Relaxed structures from a DFT study of these cases:
- an O vacancy with added N near the interface of amorphous Al2O3 on SnO(001)
- an O vacancy near the interface of amorphous Al2O3 on SnO(001)

They can include metastable forms and reference structures, such as a clean host or a free molecule. Learned potentials proposed many of the starting structures, and made any amorphous part.

A periodic cell (Al50NO122Sn48, charge -1), relaxed in HSE06+D3(BJ):
221
Lattice="10.7281 0 0 0 10.7281 0 0 0 28.4067" pbc="T T T"
Sn 7.144 1.881 1.79
Sn 1.796 1.975 1.817
Sn 4.586 4.558 1.781
Sn 9.979 4.645 1.762
Sn 7.15 7.278 1.765
Sn 9.687 10.039 1.777
Sn 1.81 7.39 1.886
Sn 4.295 9.943 1.92
O 8.617 3.269 2.826
O 3.247 5.983 2.839
O 5.676 0.509 2.907
O 0.325 0.678 2.88
O 8.622 5.957 2.883
O 5.675 8.553 2.886
O 0.321 8.727 2.891
O 5.932 3.189 3.018
O 3.257 3.289 2.991
O 0.56 3.36 3.03
O 5.938 5.874 2.955
O 0.586 6.054 2.979
O 8.37 8.639 2.978
O 2.991 0.609 3.062
O 8.352 0.606 3.079
O 3.001 8.639 3.179
Sn 4.487 1.915 4.141
Sn 9.825 1.978 4.095
Sn 7.289 4.574 4.063
Sn 1.911 4.656 4.108
Sn 4.498 7.223 4.117
Sn 9.819 7.329 4.075
Sn 7.038 9.942 4.114
Sn 1.616 10.039 4.154
Sn 7.184 1.827 6.614
Sn 1.844 1.869 6.628
Sn 4.617 4.514 6.637
Sn 9.985 4.552 6.6
Sn 1.806 7.239 6.625
Sn 7.152 7.201 6.614
Sn 4.351 9.877 6.633
Sn 9.714 9.91 6.61
O 0.368 0.539 7.641
O 5.729 0.474 7.665
O 8.655 3.183 7.676
O 3.254 5.874 7.695
O 8.616 5.871 7.686
O 5.692 8.514 7.69
O 0.327 8.575 7.682
O 3.042 0.504 7.842
O 8.405 0.505 7.841
O 0.608 3.222 7.786
O 3.295 3.181 7.755
O 5.973 3.158 7.811
O 5.942 5.837 7.814
O 0.581 5.897 7.8
O 8.376 8.548 7.804
O 3.018 8.554 7.869
Sn 4.529 1.818 8.929
Sn 9.878 1.856 8.874
Sn 1.936 4.546 8.908
Sn 7.313 4.508 8.894
Sn 4.483 7.191 8.925
Sn 9.839 7.213 8.89
Sn 1.659 9.905 8.906
Sn 7.038 9.873 8.91
Sn 10.104 4.372 11.346
Sn 9.763 9.911 11.324
Sn 1.957 1.637 11.535
Sn 7.234 1.696 11.464
Sn 4.727 4.413 11.489
Sn 7.056 7.149 11.455
Sn 1.895 7.224 11.514
Sn 4.247 9.8 11.713
O 0.258 0.593 12.219
O 0.176 8.39 12.235
O 8.708 5.744 12.358
O 0.779 3.131 12.537
O 8.786 3.053 12.457
O 3.352 5.745 12.537
O 5.739 0.401 12.567
O 3.469 3.053 12.633
O 0.672 5.795 12.561
O 8.397 0.339 12.706
O 6.116 3.063 12.67
O 6.048 5.726 12.656
O 5.605 8.446 12.665
O 8.256 8.352 12.748
O 2.927 8.365 13.045
O 3.096 0.387 13.082
Sn 9.845 7.121 13.379
Sn 2.058 4.404 13.648
Sn 9.973 1.707 13.681
Sn 7.459 4.412 13.699
Sn 7.043 9.784 13.807
Sn 4.655 1.782 13.898
Sn 4.476 7.044 13.948
Sn 1.894 9.752 14.394
O 10.468 4.604 15.619
Al 10.378 6.559 15.873
O 1.48 6.319 16.05
N 2.97 9.02 16.114
Al 1.365 4.59 16.492
O 0.045 8.223 16.662
O 8.901 6.096 16.895
Al 1.868 7.811 16.888
O 2.579 3.59 17.108
Al 9.516 4.436 17.083
O 8.863 0.108 17.277
O 0.546 1.696 17.303
Al 3.812 9.89 17.444
O 8.617 3.027 17.567
O 5.799 4.108 17.618
Al 9.827 9.343 17.601
Al 9.676 1.579 17.85
Al 2.16 2.092 17.82
O 3.376 0.804 17.884
O 8.264 8.604 17.927
O 5.614 9.491 17.915
O 0.256 4.776 18.038
Al 7.296 10.28 18.127
Al 6.939 3.046 18.333
Al 8.319 6.911 18.335
O 4.335 6.763 18.42
O 1.713 7.173 18.6
O 6.681 1.305 18.657
O 6.715 6.712 18.866
Al 5.492 7.989 18.899
Al 5.703 5.218 18.954
O 3.016 9.379 18.985
O 10.672 9.5 19.164
Al 0.464 6 19.314
O 9.424 6.278 19.546
O 9.561 1.293 19.571
Al 3.194 6.241 19.618
Al 3.008 0.334 19.739
O 2.171 2.003 19.671
O 7.039 4.153 19.761
Al 1.552 8.652 19.848
O 7.644 10.185 19.918
O 1.851 5.107 20.175
Al 6.395 0.843 20.412
O 4.52 5.214 20.354
Al 9.504 10.156 20.396
O 4.539 0.647 20.6
O 5.648 8.471 20.637
O 0.517 7.363 20.719
Al 2.067 3.387 20.764
Al 9.964 2.086 21.035
O 2.972 7.428 20.969
O 1.89 10.053 21.008
Al 9.388 6.766 21.309
O 8.903 8.547 21.262
O 6.217 2.356 21.375
O 0.54 3.136 21.548
Al 7.215 3.948 21.517
Al 7.19 9.075 21.466
O 3.537 3.239 21.749
O 10.043 0.463 21.785
O 8.819 3.216 21.762
O 7.844 5.873 21.848
Al 4.431 7.988 21.84
Al 4.591 1.859 21.904
O 6.817 0.014 22.049
Al 1.466 6.487 21.989
Al 4.312 4.914 22.142
O 10.553 5.664 22.283
O 4.962 6.555 22.651
Al 2.07 9.534 22.664
Al 10.078 3.982 22.845
O 2.608 5.355 22.837
O 5.978 4.386 22.944
O 3.828 9.271 22.903
O 6.863 8.303 23.029
Al 6.697 6.414 23.071
O 1.471 7.902 23.156
Al 10.469 0.627 23.5
O 4.358 1.138 23.493
Al 7.343 0.668 23.555
O 1.336 10.663 23.766
O 10.452 2.353 23.854
O 8.902 0.006 24.052
O 7.259 2.325 24.06
O 9.092 4.462 24.267
Al 4.634 10.035 24.29
Al 5.83 3.406 24.605
O 3.964 3.724 24.591
Al 2.633 4.883 24.558
O 7.111 6.688 24.775
Al 6.896 8.494 24.83
O 6.378 10.451 24.764
Al 1.427 7.497 24.858
Al 3.703 1.884 25.027
O 1.048 4.353 25.122
O 5.103 8.465 25.198
Al 8.363 3.051 25.336
O 2.865 6.489 25.345
O 10.651 6.773 25.384
Al 0.46 2.604 25.482
O 2.058 1.882 25.619
Al 10.062 5.082 25.622
O 3.571 10.669 25.565
Al 1.654 0.047 25.729
O 1.414 8.959 25.737
O 5.264 2.091 25.818
O 6.955 4.083 25.819
Al 9.048 10.645 25.832
O 10.654 0.621 25.866
O 8.446 8.906 25.954
Al 4.291 7.262 26.237
Al 7.038 5.765 26.273
Al 6.278 0.793 26.367
O 7.983 1.22 26.362
O 9.826 3.372 26.364
Al 9.578 7.599 26.595
O 8.749 6.026 26.774
O 5.52 6.276 26.914
Al 3.845 10.045 27.328
O 3.39 8.288 27.379
Al 1.574 8.737 27.526
O 5.469 10.578 27.535
O 2.099 10.453 27.617
O 10.672 8.18 27.807

A periodic cell (Al50NO122Sn48, net moment 1 μB), relaxed in HSE06+D3(BJ):
221
Lattice="10.7281 0 0 0 10.7281 0 0 0 28.4067" pbc="T T T"
Sn 7.226 7.166 1.84
Sn 7.248 1.775 1.873
Sn 1.89 1.857 1.903
Sn 4.672 4.425 1.858
Sn 10.061 4.548 1.851
Sn 1.869 7.253 1.926
Sn 9.77 9.953 1.866
Sn 4.379 9.818 1.956
O 8.712 3.18 2.924
O 3.317 5.838 2.904
O 5.777 0.386 2.955
O 0.425 0.571 2.989
O 6.01 5.753 3.029
O 8.692 5.867 2.969
O 5.749 8.434 2.96
O 8.443 8.547 3.042
O 0.395 8.62 2.958
O 3.093 0.469 3.138
O 6.029 3.067 3.104
O 3.353 3.15 3.079
O 0.655 3.254 3.1
O 0.652 5.942 3.084
O 8.449 0.518 3.185
O 3.074 8.495 3.218
Sn 7.369 4.47 4.143
Sn 9.9 7.233 4.149
Sn 4.585 1.774 4.208
Sn 9.923 1.88 4.185
Sn 2.001 4.54 4.182
Sn 4.562 7.101 4.17
Sn 7.114 9.833 4.179
Sn 1.714 9.903 4.217
Sn 1.939 1.741 6.699
Sn 7.292 1.726 6.698
Sn 4.707 4.375 6.699
Sn 10.075 4.456 6.684
Sn 1.912 7.111 6.692
Sn 7.269 7.099 6.684
Sn 4.477 9.743 6.697
Sn 9.838 9.821 6.69
O 5.852 0.347 7.751
O 0.486 0.431 7.77
O 3.38 3.038 7.837
O 8.744 3.101 7.781
O 3.351 5.726 7.775
O 8.714 5.79 7.792
O 5.824 8.398 7.793
O 0.454 8.473 7.758
O 3.161 0.361 7.9
O 8.526 0.424 7.941
O 6.058 3.032 7.907
O 0.695 3.112 7.858
O 6.036 5.715 7.863
O 0.678 5.792 7.898
O 3.15 8.403 7.935
O 8.505 8.467 7.879
Sn 4.625 1.681 8.992
Sn 9.986 1.76 8.965
Sn 2.033 4.417 8.973
Sn 7.399 4.408 8.966
Sn 4.598 7.053 8.977
Sn 9.957 7.127 8.963
Sn 1.793 9.773 8.979
Sn 7.162 9.771 8.98
Sn 10.185 4.3 11.379
Sn 7.237 7.058 11.431
Sn 7.333 1.634 11.528
Sn 4.792 4.228 11.528
Sn 2.021 7.072 11.528
Sn 9.941 9.831 11.479
Sn 2.014 1.506 11.658
Sn 4.471 9.676 11.711
O 8.799 5.716 12.404
O 0.447 8.345 12.393
O 8.84 3.028 12.512
O 5.857 0.294 12.642
O 0.441 0.418 12.593
O 0.815 3.038 12.601
O 3.467 5.554 12.596
O 6.149 5.63 12.626
O 0.77 5.697 12.594
O 3.503 2.844 12.728
O 5.808 8.319 12.692
O 8.497 8.374 12.666
O 8.514 0.341 12.784
O 6.17 2.963 12.784
O 3.124 8.162 13.051
O 3.219 0.161 13.165
Sn 9.992 7.048 13.428
Sn 2.112 4.296 13.723
Sn 7.546 4.36 13.743
Sn 10.013 1.703 13.809
Sn 7.218 9.685 13.843
Sn 4.71 6.834 13.917
Sn 4.771 1.655 13.982
Sn 2.163 9.504 14.304
O 10.536 4.74 15.619
Al 10.469 6.737 15.955
O 1.604 6.421 16.15
N 3.139 9.038 16.066
O 10.602 8.388 16.514
Al 1.358 4.699 16.569
O 8.871 6.184 16.851
Al 9.488 4.533 17.013
Al 2.517 7.626 17.07
O 0.529 1.864 17.236
O 8.807 0.195 17.251
O 2.591 3.782 17.267
Al 3.789 10.089 17.402
O 8.599 3.1 17.478
Al 9.723 9.395 17.547
O 5.778 4.107 17.575
O 3.345 0.971 17.834
Al 9.665 1.658 17.795
Al 2.123 2.235 17.827
O 8.13 8.691 17.932
O 5.538 9.62 17.874
O 0.175 4.867 18.051
Al 7.242 10.372 18.101
O 3.975 7.129 18.171
Al 6.955 3.064 18.259
Al 8.187 6.979 18.257
O 6.622 1.367 18.609
O 6.505 6.735 18.644
O 1.58 7.26 18.603
Al 5.377 8.085 18.781
Al 5.752 5.144 18.947
O 2.856 9.527 18.859
O 10.556 9.584 19.124
Al 0.336 6.105 19.309
O 9.521 1.403 19.517
O 9.286 6.395 19.508
Al 3.074 6.363 19.55
Al 2.903 0.425 19.717
O 2.072 2.077 19.658
O 7.052 4.183 19.719
Al 1.408 8.767 19.764
O 7.577 10.291 19.898
O 1.769 5.217 20.161
O 4.469 5.398 20.176
Al 6.316 0.923 20.37
Al 9.418 10.241 20.366
O 4.455 0.736 20.543
O 5.577 8.525 20.527
Al 1.988 3.491 20.722
O 0.411 7.461 20.69
O 2.906 7.532 20.901
O 1.811 10.132 20.948
Al 9.918 2.168 20.998
O 8.812 8.638 21.242
O 6.151 2.441 21.316
Al 9.296 6.862 21.278
Al 7.101 9.161 21.416
O 0.49 3.218 21.536
Al 7.173 4.01 21.504
O 3.516 3.371 21.618
O 9.967 0.545 21.742
O 8.77 3.291 21.726
Al 4.522 1.956 21.845
O 7.756 5.951 21.793
Al 4.365 8.087 21.765
Al 1.386 6.567 21.931
O 6.693 0.089 22.011
Al 4.245 5.025 22.046
O 10.471 5.744 22.229
O 4.89 6.64 22.551
Al 1.993 9.61 22.606
Al 10.019 4.062 22.815
O 2.548 5.439 22.763
O 3.758 9.363 22.83
O 5.896 4.475 22.872
Al 6.611 6.492 23.018
O 6.746 8.383 22.969
O 1.405 7.978 23.099
O 4.265 1.238 23.427
Al 7.25 0.747 23.508
Al 10.382 0.697 23.467
O 1.26 0.017 23.702
O 10.352 2.425 23.812
O 8.806 0.072 23.994
O 7.173 2.412 23.993
O 9.005 4.548 24.211
Al 4.554 10.114 24.229
O 3.882 3.801 24.526
Al 2.557 4.964 24.487
Al 5.743 3.487 24.553
O 7.025 6.77 24.718
O 6.289 10.531 24.719
Al 1.348 7.573 24.8
Al 6.807 8.573 24.782
Al 3.619 1.968 24.972
O 0.961 4.435 25.023
O 5.011 8.545 25.148
Al 8.283 3.131 25.278
O 2.785 6.565 25.284
O 10.571 6.855 25.328
Al 0.379 2.693 25.423
O 3.488 0.024 25.497
O 1.972 1.964 25.564
Al 9.974 5.169 25.566
Al 1.573 0.131 25.661
O 1.336 9.043 25.667
O 10.568 0.686 25.792
O 5.181 2.172 25.76
O 6.873 4.165 25.758
Al 8.957 10.72 25.775
O 8.367 8.981 25.913
Al 6.958 5.845 26.223
Al 4.206 7.334 26.189
Al 6.19 0.879 26.325
O 7.897 1.304 26.299
O 9.75 3.459 26.307
Al 9.509 7.675 26.556
O 8.671 6.106 26.718
O 5.441 6.357 26.862
O 3.3 8.363 27.328
Al 3.765 10.12 27.252
Al 1.5 8.822 27.446
O 5.37 10.674 27.494
O 2.029 10.529 27.56
O 10.629 8.229 27.764

A periodic cell (Al50NO122Sn48, net moment 1 μB), relaxed in HSE06+D3(BJ):
221
Lattice="10.7281 0 0 0 10.7281 0 0 0 28.4067" pbc="T T T"
Sn 7.184 1.779 1.893
Sn 1.827 1.858 1.913
Sn 4.6 4.452 1.885
Sn 9.985 4.535 1.871
Sn 7.182 7.17 1.869
Sn 9.743 9.932 1.883
Sn 1.836 7.254 1.951
Sn 4.359 9.833 1.978
O 5.736 0.407 3.011
O 0.383 0.558 3.014
O 8.631 3.169 2.963
O 3.259 5.853 2.97
O 8.629 5.853 3.006
O 5.733 8.455 3.004
O 0.374 8.607 2.998
O 3.053 0.489 3.145
O 5.946 3.089 3.112
O 0.573 3.241 3.121
O 3.27 3.169 3.093
O 5.948 5.774 3.057
O 0.593 5.929 3.083
O 8.423 8.535 3.073
O 8.409 0.504 3.177
O 3.054 8.516 3.233
Sn 4.517 1.798 4.227
Sn 9.863 1.866 4.202
Sn 1.922 4.538 4.205
Sn 7.295 4.473 4.169
Sn 4.52 7.125 4.208
Sn 9.858 7.219 4.174
Sn 7.089 9.837 4.206
Sn 1.688 9.91 4.237
Sn 7.211 1.73 6.68
Sn 1.874 1.76 6.696
Sn 4.622 4.413 6.699
Sn 9.992 4.449 6.662
Sn 1.854 7.134 6.691
Sn 7.198 7.106 6.675
Sn 4.433 9.779 6.706
Sn 9.8 9.809 6.677
O 0.435 0.436 7.748
O 8.653 3.087 7.749
O 5.795 0.379 7.769
O 0.609 3.119 7.833
O 3.295 3.077 7.827
O 0.597 5.79 7.842
O 3.273 5.769 7.777
O 8.633 5.771 7.76
O 5.776 8.421 7.777
O 0.411 8.472 7.766
O 8.459 8.451 7.845
O 3.112 0.401 7.887
O 8.471 0.407 7.87
O 5.973 3.062 7.861
O 5.962 5.736 7.852
O 3.102 8.452 7.912
Sn 9.905 1.761 8.943
Sn 4.556 1.726 9
Sn 1.941 4.441 8.971
Sn 7.32 4.412 8.953
Sn 4.533 7.089 8.993
Sn 9.885 7.111 8.953
Sn 1.745 9.8 8.983
Sn 7.127 9.774 8.977
Sn 10.136 4.291 11.38
Sn 9.818 9.819 11.351
Sn 7.26 1.605 11.49
Sn 4.754 4.321 11.507
Sn 1.961 7.148 11.516
Sn 7.128 7.051 11.463
Sn 1.978 1.565 11.555
Sn 4.302 9.7 11.724
O 0.257 8.303 12.218
O 0.294 0.514 12.255
O 8.766 5.664 12.397
O 8.794 2.971 12.466
O 0.734 5.711 12.54
O 3.412 5.674 12.539
O 5.791 0.291 12.597
O 3.474 2.989 12.638
O 0.786 3.057 12.587
O 8.441 0.264 12.701
O 6.124 2.961 12.689
O 6.103 5.622 12.653
O 5.683 8.329 12.668
O 8.348 8.299 12.692
O 3.139 0.33 12.993
O 3.007 8.285 13.042
Sn 9.928 7.052 13.4
Sn 10.005 1.63 13.703
Sn 7.493 4.319 13.718
Sn 2.084 4.35 13.677
Sn 7.114 9.683 13.814
Sn 4.657 1.68 13.889
Sn 4.544 6.954 13.937
Sn 1.95 9.622 14.486
O 10.563 4.734 15.621
Al 10.498 6.717 15.939
N 3.176 9.019 16.089
O 1.637 6.409 16.154
O 10.609 8.359 16.513
Al 1.392 4.687 16.565
O 8.9 6.165 16.856
Al 9.527 4.521 17.026
Al 2.597 7.598 17.064
O 0.561 1.848 17.239
O 2.626 3.747 17.227
O 8.839 0.181 17.26
Al 3.831 10.048 17.41
O 8.635 3.089 17.485
O 5.811 4.099 17.595
Al 9.759 9.382 17.55
O 3.376 0.937 17.849
Al 9.699 1.643 17.798
Al 2.161 2.211 17.819
O 5.591 9.608 17.902
O 8.172 8.679 17.954
O 0.221 4.851 18.055
Al 7.28 10.358 18.118
O 4.038 7.086 18.195
Al 6.992 3.057 18.271
Al 8.233 6.967 18.266
O 6.665 1.36 18.627
O 1.64 7.248 18.608
O 6.557 6.725 18.672
Al 5.422 8.073 18.8
O 2.934 9.501 18.904
Al 5.791 5.14 18.963
O 10.604 9.575 19.123
Al 0.389 6.098 19.306
O 9.564 1.392 19.522
O 9.337 6.381 19.514
Al 3.121 6.35 19.568
Al 2.957 0.416 19.717
O 2.12 2.073 19.658
O 7.095 4.173 19.732
Al 1.458 8.76 19.765
O 7.623 10.285 19.916
O 1.815 5.203 20.17
O 4.516 5.382 20.205
Al 6.359 0.915 20.385
Al 9.466 10.231 20.367
O 5.625 8.511 20.549
O 4.5 0.732 20.56
Al 2.033 3.478 20.729
O 0.46 7.452 20.693
O 2.951 7.51 20.927
Al 9.958 2.163 20.998
O 1.844 10.127 20.959
O 6.197 2.432 21.336
Al 9.347 6.853 21.282
O 8.861 8.629 21.251
Al 7.15 9.152 21.428
O 0.532 3.206 21.545
Al 7.216 4.004 21.514
O 3.554 3.361 21.64
O 10.005 0.541 21.747
O 8.813 3.283 21.739
O 7.804 5.942 21.807
Al 4.409 8.075 21.782
Al 4.565 1.95 21.859
Al 1.435 6.561 21.937
O 6.735 0.079 22.029
Al 4.288 5.017 22.063
O 10.519 5.737 22.241
O 4.936 6.633 22.577
Al 2.033 9.603 22.612
Al 10.064 4.056 22.821
O 2.591 5.432 22.783
O 3.799 9.354 22.844
O 5.942 4.465 22.891
Al 6.661 6.487 23.031
O 6.8 8.377 22.987
O 1.445 7.972 23.111
O 4.313 1.232 23.443
Al 7.298 0.74 23.52
Al 10.425 0.696 23.462
O 1.298 0.009 23.715
O 10.399 2.42 23.829
O 8.856 0.073 24.011
O 7.221 2.403 24.015
O 9.055 4.543 24.226
Al 4.6 10.112 24.234
O 3.928 3.796 24.547
Al 2.602 4.958 24.504
Al 5.791 3.481 24.566
O 7.07 6.765 24.736
O 6.336 10.525 24.734
Al 1.394 7.567 24.809
Al 6.853 8.568 24.795
Al 3.665 1.965 24.984
O 1.01 4.428 25.052
O 5.056 8.543 25.168
Al 8.33 3.131 25.289
O 2.831 6.561 25.301
O 10.62 6.85 25.348
Al 0.422 2.682 25.442
O 3.53 0.015 25.505
O 2.019 1.957 25.576
Al 10.026 5.161 25.58
Al 1.615 0.127 25.664
O 1.379 9.038 25.678
O 10.615 0.686 25.826
O 5.226 2.164 25.777
O 6.919 4.16 25.775
Al 9.005 10.719 25.791
O 8.416 8.978 25.928
Al 7.004 5.841 26.237
Al 4.252 7.327 26.203
Al 6.234 0.868 26.339
O 7.94 1.291 26.328
O 9.793 3.454 26.325
Al 9.556 7.672 26.568
O 8.717 6.104 26.739
O 5.489 6.354 26.885
Al 3.807 10.111 27.246
O 3.341 8.354 27.348
Al 1.541 8.822 27.451
O 5.408 10.668 27.514
O 2.078 10.525 27.574
O 10.673 8.228 27.782
